First-principles data

Formula  Case  Theory  Remark  log10 of the equilibrium fractional coverage by the intact molecule at 250 °C, ignoring reactions
methylated amorphous SiO₂ as a model for SiOCH, with 2.8 Si–CH₃ nm⁻² and 1.4 OH nm⁻²  acetic acid adsorbed, 1.45 nm² supercell, gas pressure 10 Pa  transition-state theory on optB88-vdW//r2SCAN+rVV10  not checked against measurements; a lower, reacted state exists; one patch of a glass that a learned potential made; the slab may have a lower form  -4.5